Computed values

With PET-OMat-S (machine-learned potential), we obtain for SrBaSbCl (P4/mmm) a VRH shear modulus G of 15.49 GPa, an isotropic Young's modulus in the Voigt–Reuss–Hill (VRH) scheme of 39.25 GPa, an elastic constant C11 of 49.03 GPa, an elastic constant C12 of 26.93 GPa, an elastic constant C13 of 7.62 GPa and an elastic constant C33 of 70.28 GPa. Calculations on MoWS2Se2 (P3m1) (at 1 GPa) with GLLB-SC yield a directionally averaged hole effective mass (harmonic mean) of 0.794 m0. With LAK, we obtain for a sheet of InS (on the lattice of InSe) a computed band gap of 1.36 eV. Calculations on Cd3SSeTe (Cc) with PET-OMAD-S+D3(BJ) (machine-learned potential) yield a ΔEf of -0.46 eV atom⁻¹. With PBE, we obtain for Mn2PBr (R3m) (remark: not the ground state; doubtful) a ΔEf of -0.03 eV atom⁻¹. With PBE+D3(BJ), we obtain for Ag3Cl2F (I4/mmm) (remark: doubtful: it includes the strain energy of another functional's geometry) a ΔEf of -0.61 eV atom⁻¹. With r2SCAN, we obtain for wurtzite InP (P63mc) (-1% uniaxial strain along [0001]) an energy relative to the unstrained structure of 0.968 meV per atom and a σ_uniaxial (tensile > 0) of -1.204 GPa. With HSE03, we obtain for siderite (FeCO3) (R-3c) (spins alternating (10-10) planes) a maximum spin magnetic moment on a single atom of 3.484 μB. In experiments on FeCO3 (calcite type, R-3c), the ordered moment is 5 μB (for Fe, neutron diffraction).